When W₃B(131) (Cmcm, #63) is calculated with r2SCAN, the electron work function is 4.52 eV.

We ran r2SCAN on ZrSnSe₄(001) (P2/m, #10) and found that its electron work function is 6.16 eV.

We ran r2SCAN on Ti₆VO₁₂(213̄1) (R3̄, #148) and found that its electron work function is 3.97 eV.

When Sc₄AsTe₃(201) (Cmmm, #65) is calculated with r2SCAN+rVV10, the electron work function is 3.43 eV.

We ran r2SCAN on the (100) surface of MnIrO4 (I41md) and found that its electron work function is 6.44 eV.

When the (210) surface of Ti6TlBi (Pm-3) is calculated with r2SCAN, the electron work function is 3.88 eV.

When the (111) surface of YCuSb2 (P4/nmm) is calculated with r2SCAN, the electron work function is 4.27 eV.

We ran r2SCAN+rVV10 on CuS₂Br₆(111̄) (P1̄, #2) and found that its electron work function is 5.99 eV.